DFT results

When the recoil ejection of Cl from the surface of hydroxylated monoclinic HfO2(001), with 7.6 bridging OH per nm², then modified (OH replaced by Cl: 0.9 per nm²) (PKA: outermost Cl with 2 Cl–Hf bonds to the surface, E_PKA = 6.525 eV, direction: outward normal, cell: 1.06 nm², temperature: 0 K, one trajectory) is calculated with r²SCAN molecular dynamics, the attractive force drawing Cl back to the surface after 8.8 fs is 1.73 eV/Å, the attractive force drawing Cl back to the surface after 17.8 fs is 1.80 eV/Å, the attractive force drawing Cl back to the surface after 28.3 fs is 1.43 eV/Å, the attractive force drawing Cl back to the surface after 38.8 fs is 1.10 eV/Å, the attractive force drawing Cl back to the surface after 50.8 fs is 0.82 eV/Å and the attractive force drawing Cl back to the surface after 62.8 fs is 0.59 eV/Å.